First-principles data

Cu (Fm-3m), Al-Mn pair (Al on Cu's site and Mn on Cu's site), 108-site supercell by PBEsol on rescaled r²SCAN geometries (remark: not checked against measurements; only an order of magnitude, with no vibrational entropy) → log10 of the equilibrium association constant K = [XY]/([X][Y]) in dilute solution at 100 °C (pair and free-solute concentrations per host atom) 1.7, log10 of the equilibrium association constant K = [XY]/([X][Y]) in dilute solution at 400 °C (pair and free-solute concentrations per host atom) 1.6
cubic Al (Fm-3m), F_Al–H_i pair (with F off-center), 108 atoms in the defect-free supercell by DFT (r2SCAN) (remark: not checked against measurements; may include binding to the vacancy beside F; the interaction reaches far, so further shells and periodic images may matter; only an order of magnitude, with no vibrational entropy) → log10 of the equilibrium association constant K = [XY]/([X][Y]) in dilute solution at 100 °C (pair and free-solute concentrations per host atom) 6.6, log10 of the equilibrium association constant K = [XY]/([X][Y]) in dilute solution at 400 °C (pair and free-solute concentrations per host atom) 3.8
cubic Mo (Im-3m), Al_Mo-N_i pair, 108 atoms in the defect-free supercell by RPBE on rescaled r²SCAN geometries (remark: not checked against measurements; the interaction reaches far, so further shells and periodic images may matter; only an order of magnitude, with no vibrational entropy) → log10 of the equilibrium association constant K = [XY]/([X][Y]) in dilute solution at 100 °C (pair and free-solute concentrations per host atom) 8.3, log10 of the equilibrium association constant K = [XY]/([X][Y]) in dilute solution at 400 °C (pair and free-solute concentrations per host atom) 4.7
CuAl2 (I4/mcm), H-N pair (interstitial H and interstitial N), θ phase structure, 96-site supercell by PBEsol on rescaled r²SCAN geometries (remark: not checked against measurements; only an order of magnitude, with no vibrational entropy) → log10 of the equilibrium association constant K = [XY]/([X][Y]) in dilute solution at 100 °C (pair and free-solute concentrations per host atom) 2.2, log10 of the equilibrium association constant K = [XY]/([X][Y]) in dilute solution at 400 °C (pair and free-solute concentrations per host atom) 1.7
hexagonal Ru (P63/mmc), Al_Ru-C_i pair, 96 atoms in the defect-free supercell by PBEsol on rescaled r²SCAN geometries (remark: not checked against measurements; the interaction reaches far, so further shells and periodic images may matter; only an order of magnitude, with no vibrational entropy) → log10 of the equilibrium association constant K = [XY]/([X][Y]) in dilute solution at 100 °C (pair and free-solute concentrations per host atom) 3.1, log10 of the equilibrium association constant K = [XY]/([X][Y]) in dilute solution at 400 °C (pair and free-solute concentrations per host atom) 2.2